Computed values

Formula & Symmetry & Case & Theory & Remark & Result \\
\hline
gaseous Zr(CH2Ph)Cl3⁺ & - & doublet, rearranged, cation of: (benzyl)trichlorozirconium & ωB97X-D3(BJ) & - & zero-point energy 3.332 eV \\
GaAs(111)B-2×2 free of foreign adsorbates & - & reaction As2(g) → As2* (adsorption of a growth species), 1.66 nm² simulation cell & HSE06-D3(BJ)//r2SCAN+rVV10 & not checked against measurements; a bond of the slab itself opens & E_ads (negative for exothermic adsorption) -1.58 eV \\
Si(100)(2×1)-Cl, one Cl atop each dimer atom & - & etch step (*Si)2(*SiCl)SiCl + Cl(g) → (*Si)2SiCl2 + *SiCl• (Cl• breaking the Si-Si dimer bond), in-plane supercell area: 1.18 nm2 & HSE06-D3(BJ)//r2SCAN+rVV10 with a ωB97M-V cluster correction & not checked against measurements; without the halogen atom's spin-orbit coupling & reactant adsorption energy before reaction (negative means binding) -0.14 eV; energy change from the separated reactants to the product -1.57 eV \\
otherwise H-covered Ge(001)-2×1 & - & reaction Ge2H6(g) → Ge2H5* + H* (dissociative adsorption) at the two atoms of one dimer (bare Ge and bare Ge), 2.56 nm² cell & HSE06-D3(BJ)//r2SCAN+rVV10 with a ωB97M-V cluster correction & not checked against measurements & reactant adsorption energy (negative if bound) -0.67 eV; energy change on going from the separated reactants to the product -2.17 eV \\
the reaction CH3C(O)NCH* → CH3C(O)NC* + H* on Ir(111) & - & - & optB88-vdW//rev-vdW-DF2 & the same calculation in rev-vdW-DF2 missed its lab check; no saddle, as the path falls straight to the products & ΔE_max of the proposed path vs. adsorbed reactant 0.54 eV \\
amorphous Si3N4 with 4.3 NH2 and 4.3 NH per nm² & - & RuO4 adsorbed on a full inhibitor layer of CF3COOH (bound by CF3COOH + NH2* → C2O2F3* + NH3; 3.4 per nm²), less one molecule per cell,, 1.16 nm² cell & r2SCAN+rVV10 & not checked against measurements; one patch of a glass that a learned potential made; the slab has a lower form & molecular adsorption energy (negative if bound) -0.61 eV \\
monoclinic HfO2 & P21/c & F on O's site next to a vacancy of O, on the O site with 4 Hf neighbours at a mean 2.20 Å and the O site with 3 Hf neighbours at a mean 2.08 Å, net spin 0 μB at charge -1 and 1 μB at charge -2 & HSE & a lower electronic state was found; such values missed their lab check & ΔE_rel at q = -1, initial geometry q = -2 0.78 eV; Huang–Rhys S of the final charge state -1 after a vertical transition at the geometry of charge state -2 23; ħω_eff, charge state q = -1, along the -1/-2 configuration coordinate 26 meV; ħω_eff, charge state q = -2, along the -1/-2 configuration coordinate 25 meV \\
YAu & Cmcm, no. 63 & r2SCAN-relaxed structure, a < c < b & HSE & - & G/A (ballistic) across (001) 0.486 ×10¹⁵ S/m²; G/A (ballistic) across (100) 0.477 ×10¹⁵ S/m²; G/A (ballistic) across (010) 0.421 ×10¹⁵ S/m²; G/A (ballistic) across (110) 0.494 ×10¹⁵ S/m²; G/A (ballistic) across (101) 0.519 ×10¹⁵ S/m²; G/A (ballistic) across (011) 0.478 ×10¹⁵ S/m² \\
pristine bixbyite-type In2O3(111) & - & surface O atom (bonded to H and 3 In; 0.1 Å above the adsorbate-free surface's top heavy atom) beside reacted acetic acid (split into C2H3O2 (on In) and H (on O)), at a coverage of 0.56/nm² & HSE06 ΔSCF on r2SCAN+rVV10 geometries & other products may be lower & O 1s BE (vs. E_vac of the adsorbate-free surface, one-point calibration to experiment) 537.09 eV; ΔEB(O 1s) relative to the substrate line 2.19 eV \\
neutral H atom interacting with a neutral Mn atom in vacuum & - & lowest electronic state found, head-on collision, vs. center-of-mass energy & scalar-relativistic LDA & not checked against measurements & minimum internuclear distance at a collision energy of 1000 eV 0.1501 Å; minimum internuclear distance at a collision energy of 3000 eV 0.0733 Å \\
neutral F atom interacting with a neutral Ni atom in vacuum & - & lowest electronic state found, head-on collision, vs. center-of-mass energy & scalar-relativistic MP2 & not checked against measurements & minimum internuclear distance at a collision energy of 1000 eV 0.3956 Å; minimum internuclear distance at a collision energy of 3000 eV 0.2521 Å \\
wurtzite GaN & P63mc & Li on Ga's site next to a vacancy of N, in its lowest form at each charge & r²SCAN & not checked against measurements & min eig(Pij), elastic dipole tensor, q = -1, EF − E_VBM = 0 (positive for expansion) -5.3 eV; second-largest principal value of the elastic dipole tensor Pij at q = -1 with the Fermi level at the valence band edge (positive sign for expansion) -5.3 eV; highest principal component of the elastic dipole tensor, P_max (charge state -1, Fermi level at the valence band maximum, positive for expansion of the host) 0.8 eV \\
migration of the cyclic ligand from Sc(cyclo[CCHCHCHCH])* onto the Al/Sc-terminated Al3Sc(111) surface, leaving a bare Sc adatom & - & - & harmonic transition-state theory on rev-vdW-DF2 & this method missed its lab check on barriers; the saddle has no imaginary mode on a rigid slab; the program warned about an electronic state; a much lower path may exist; DFT didn't follow the whole path & log₁₀ of the forward rate constant kf (s⁻¹) at 200 °C -6.0; log₁₀ of the forward rate constant kf (s⁻¹) at 300 °C -2.7; log₁₀ of the forward rate constant kf (s⁻¹) at 400 °C -0.4; log10 of the reverse rate coefficient in s⁻¹ per surface site at 300 °C, for unit coverages of the reacting species 7.8 \\
aqueous-phase acidic hydrolysis of the silicon–nitrogen bond by H3O⁺ in silicon nitride modeled as the Si(NH2)F2-N(SiH3)2 cluster & - & plus 3 explicit H2O, etchant conc. 1 M, proceeding associatively & LC-ωPBE-D3(BJ)/SMD//B3LYP-D4 & this method missed its lab check & Gibbs free energy of the fourth transition state (Si-N bond cleavage) relative to the separated reactants at 25 °C 22.3 kJ/mol; G_rel of the product complex (25 °C, reference: infinitely separated reactants) -48.7 kJ/mol \\
Mo(110) (clean surface) & - & reaction C4H10O3P* → C4H10O2P* + O* at a full inhibitor layer of butylphosphonic acid (bound by BuPO3H2 → PC4H10O3* + ½ H2; 5.9 per nm²), 1.54 nm² periodic slab model & transition-state theory on r2SCAN+rVV10 & this method missed its lab check on layers' densities and losses; a structure isn't fully relaxed; faster ways of decomposing weren't searched; other bonds change too; the product can fall back, so it assumes a further step that takes 1 s; the products may lie far above their lowest places & log10 of net reaction events per site per second at 150 °C, disregarding competing reactions -7.7; log10 of net reaction events per site per second at 250 °C, disregarding competing reactions -3.7; log10 of net reaction events per site per second at 350 °C, disregarding competing reactions -1.4; log10 of net reaction events per site per second at 450 °C, disregarding competing reactions -1.0 \\
rutile-structured TiO2 with 2 aluminum substituted for titanium and 1 missing oxygen atom per 16 formula units & - & lowest arrangement found, stress-free, space group Fmm2, the ideal rutile cell's axes a ≤ b & LDA & the same calculation in PBEsol on the r2SCAN+rVV10 structure missed its lab check & ion-clamped dielectric constant in the a direction 6.27; b-axis optical permittivity 6.27; cc component of the high-frequency dielectric tensor ε∞ 7.71 \\
amorphous 1:3:6 indium-gallium-zinc oxide & - & Ga atom (neighbours O at 1.84, 1.86 and 1.86 Å; nearest metal Ga at 2.61 Å; 3.25 Å from the defect) with the most spin in its sphere at an O vacancy holding one H (charge 0; as H on metal; the missing O was bonded to 1 Ga and 3 Zn; nearest metals Zn at 1.5 Å, Ga at 2.1 Å, Zn at 2.6 Å, Zn at 3.1 Å and Ga at 3.2 Å) & HSE06 on r2SCAN geometries & not checked against measurements; a learned potential made the glass; this method's Ga and In couplings were 30 to 70% too small in two measured radicals; the isotropic part lacks core polarization; this form is never the stable one in HSE06 & ⁶⁹Ga Fermi-contact hyperfine constant 1046 MHz; smallest-magnitude ⁶⁹Ga A-tensor principal value 975 MHz; gallium-69 principal hyperfine parameter A of intermediate magnitude 981 MHz; gallium-69 principal hyperfine parameter A of largest magnitude 1182 MHz \\
polar o-phase (Pca21) Hf0.5Zr0.5O2 (011) film with 8 layers of metal ions and vacuum on both sides & - & alternating hafnium and zirconium planes, polar c axis, oxygen replaced with fluorine in a 1:2 ratio, 1 O replaced for every 37 Å² of each face, faces designated by the polarization as cut & r2SCAN on r2SCAN+rVV10 geometries & not checked against measurements; the film left that phase as it relaxed, and what it became depends on the search; rough, as the bare film leaves this phase & ΔE_rxn per O exchanged for 2 F (clean-slab reference, HF consumed, H2O formed, negative if favored) -2.225 eV \\
orthorhombic BaNi2P4 & - & crystal structure from r²SCAN, cell edges a, b, c in order of increasing length & r2SCAN + SOC + Boltzmann transport with a constant mean free path & the same calculation in r2SCAN missed its lab check & 295 K ordinary Hall coeff. (low field, B along a, − for electrons, + for holes) 3.25 ×10⁻¹⁰ m³/C; low-field Hall coefficient R0 for H ∥ b at T = 295 K 7.02 ×10⁻¹⁰ m³/C; ordinary weak-field Hall coefficient at 295 K with the field along the c axis (negative for electron-like carriers) 2.92 ×10⁻¹⁰ m³/C; direction-averaged ordinary low-field Hall coefficient RH at 295 K (negative for electrons) 4.40 ×10⁻¹⁰ m³/C \\
InGaZnO4 in the amorphous state & - & Zn atom (neighbours O at 1.87, 1.91, 1.94 and 2.09 Å; nearest metal Zn at 3.07 Å; 3.91 Å from the defect) at interstitial H (charge 0; as H on metal; nearest metals Zn at 1.7 Å, Ga at 2.4 Å, In at 2.7 Å, Zn at 2.8 Å and Ga at 2.9 Å) & HSE06 on r2SCAN geometries & a learned potential made the glass; the structure isn't a minimum in HSE06; the isotropic part lacks core polarization; this form is never the stable one in HSE06 & ⁶⁷Zn Fermi contact coupling constant -3.1 MHz; smallest-magnitude principal value of the ⁶⁷Zn hyperfine tensor -0.8 MHz; intermediate-magnitude ⁶⁷Zn A-tensor principal component -3.6 MHz; principal value of A(⁶⁷Zn) with the largest magnitude -4.8 MHz \\
tetragonal P42/nmc HfO2 with La substituting 6.25% of the cation sites and F substituting 3.12% of the anion sites & - & fully relaxed, single Hf30La2O62F2 SQS & LDA & not checked against measurements & mean high-frequency relative permittivity 5.12 \\
gaseous TaCl4(NSi2H6) & - & name: tetrachloro(disilylamido)tantalum & ωB97X-D3(BJ) & - & ∠(Cl–Ta–N)_max 114 ° \\
second intermediate in the aqueous cleavage of the Ge-Ge bond of Ge(GeH3)(SiH3)(OH)-GeH3 (a cluster model of SiGe) by OH⁻ & - & 3 further explicit waters, etchant at 1 mol/L, associative path; at this point: with the bond broken and a new group on the center & ωB97M-V/SMD//B3LYP-D4 & - & IAO charge on the central Ge atom 0.85 e; IAO charge on the leaving Ge -0.39 e \\
HfO2/nitrided SiO2 bilayer on a (001)-oriented silicon substrate & - & Si atom (bonded to 4 O at 1.62 to 1.66 Å; 2.7 Å into the amorphous SiO2 from the Si/SiO2 interface at the channel's upper face) in a stack & PBEsol ΔSCF on HSE06 geometries & atoms' shifts narrowly missed their lab check; one small model of the interface; the frozen core made Si's shifts 12% too large in test molecules; includes this model's interface dipole & Si 2p BE shift (reference: mean Si⁰ peak position inside the Si layer) 3.12 eV; initial-state contribution to the Si 2p core-level shift relative to the mean line inside the Si 1.29 eV; final-state part of the Si 2p CLS (vs. Si interior mean) 1.83 eV \\
gaseous SnCl2I & - & name: dichloroiodotin & ωB97X-D3(BJ) & - & harmonic wave number ν̃ of vibration 1 of 6 in order of increasing energy 71 1/cm; harmonic wave number ν̃ of vibration 2 of 6 in order of increasing energy 90 1/cm; harmonic wave number ν̃ of vibration 3 of 6 in order of increasing energy 114 1/cm; harmonic wave number ν̃ of vibration 4 of 6 in order of increasing energy 217 1/cm; harmonic wave number ν̃ of vibration 5 of 6 in order of increasing energy 374 1/cm; harmonic wave number ν̃ of vibration 6 of 6 in order of increasing energy 380 1/cm \\
densified non-crystalline SiO2 & - & one Ne atom, at the limiting aperture of a single model cell, centered 1.93 Å from the closest atom of the undeformed glass, with a nearest contact of 2.20 Å from diffusant Ne to network O & r2SCAN+rVV10 & not checked against measurements; the glass is a bond-switching model & permeation activation energy EP (maximum along the most favorable pathway through the glass, measured from the free gas) 1.14 eV; diffusion barrier (highest point on the lowest-barrier path through the glass, relative to the lowest-energy site) 1.23 eV; change in the permeation barrier due to zero-point motion 0.04 eV \\
Ni(Me-amd) adsorbed on Al/Ni-terminated NiAl(110) & - & Me-amd: N,N'-dimethylacetamidinate & r2SCAN+rVV10//rev-vdW-DF2 & the same calculation in rev-vdW-DF2 missed its lab check & formation energy relative to Ni(s), CH4(g), NH3(g) and H2(g) 4.58 eV \\
perovskite SrTiO3 with 1 In for Ti and 1 F for O in 4 formula units & - & lowest arrangement found, stress-free, space group P1, pseudocubic axes a ≤ b ≤ c, single domain at 0 K and fixed strain & r2SCAN+rVV10 with PBEsol's Born charges and ε∞ & this method missed its lab check; a very soft mode makes the permittivity uncertain along one axis; the cell is polar, so this may be a frozen ferroelectric's response; omits the quantum motion that keeps real SrTiO3 non-polar & average static dielectric constant 67.0; static dielectric constant along a 108; static dielectric tensor component εbb 50.5; c-axis static dielectric constant 42.5 \\
reactant complex of the gas-phase reaction CH3C(O)OH + Si(OCH3)(OSiH3)3 → CH3OH + Si(OSiH3)3(OC(O)(CH3)) & - & singlet; second reactant: a molecular model of a methoxy group; surface modeled: silica & ωB97X-D3(BJ) & - & Si–O distance (bond formed in the reaction) 3.19 Å; Mayer bond order of the Si–O bond formed in the reaction 0.04 \\
Al(CH3CH(CH2)CH3)F(ad) dissociation to Al(CH3CH(CH2)CH3)(ad) + F(ad) over IrAl(110) (Al/Ir termination) & - & - & r2SCAN+rVV10//rev-vdW-DF2 & the same calculation in rev-vdW-DF2 missed its lab check & transition-state energy relative to the adsorbed reactant 1.01 eV \\
(01-12) facet of InF3 & - & reaction In(py)2* + 3 F* → In vacancy + InF3(py)2(g) (py = pyridine) at a top In atom (originally bonded to 6 F), in-plane supercell area: 1.17 nm2 & ωB97M-V//r2SCAN+rVV10 & not checked against measurements; a state may be metastable; crowded by its periodic images & etch product desorption energy 4.06 eV \\
rock salt AlN with Gd on 4.17% of the cation sites & - & stress-free, one quasi-random Al46Gd2N48 cell & r²SCAN & the same calculation in HSE06 missed its lab check; 4f levels left out & calculated band gap Eg (counting any defect levels) 4.43 eV \\